Calculated properties

* SrLa2Co3O9 (C2/c, No. 15): HSE largest unsigned sphere-projected magnetic moment among cobalt sites 2.96 μ_B, largest unsigned sphere-projected magnetic moment among oxygen sites 0.18 μ_B
* Au6ZnSn (C2/m, No. 12): r²SCAN 450 nm reflectance 58 %, 550 nm reflectance 71 %, 633 nm reflectance 76 %, 650 nm reflectance 77 %
* MgMn3CrO8 (C2/m, No. 12): r²SCAN+U spin splitting between the valence band edges 1.37 eV, absolute difference between majority- and minority-spin CBM energies 0.68 eV
* Ti8Rh3Pd (P4/mmm, No. 123): r²SCAN avg. Im ε_inter for λ from 800 to 2500 nm 45
* IrAuZn2 (Cmmm, No. 65): r²SCAN stiffness matrix element C11 312 GPa, stiffness matrix element C12 162 GPa, stiffness matrix element C13 123 GPa, stiffness matrix element C22 200 GPa, stiffness matrix element C23 169 GPa, stiffness matrix element C33 248 GPa
* scandium metaphosphate (Cc, No. 9): r²SCAN r2SCAN gap without SOC 5.82 eV
* Sr2MgPd3Sb4 (P-4m2, No. 115): r²SCAN formation energy from the elements -0.82 eV per atom
* RbInSnBr6 (P312, No. 149): r²SCAN+rVV10 electron DOS effective mass 0.82 m₀, effective DOS N_c (T = 300 K) 1.9e+19 per cm³, energy separation between the two lowest conduction bands 1.31 eV, valence-band hole effective mass 6.6 m₀, hole DOS effective mass 7.5 m₀, effective valence band density of states (300 K) 5.2e+20 per cm³